crystal & space group & system & theory & remark & change in the work of rigid separation from the pure host value, per platinum atom [eV] & σ$_{max}$ of the rigid traction–separation curve [GPa] & relative change in peak traction with respect to the pure crystal [%] \\
\hline
Co & P63/mmc & cleavage through a sheet of Pt on Co sites in the (0001) plane, 4.78 Pt per nm² or 1 per 4 primitive cells of the plane, neutral cell, cut between atomic planes 1.98 Å apart & DFT (PBEsol) & not checked against measurements & -0.54 & 34.4 & -5.3 \\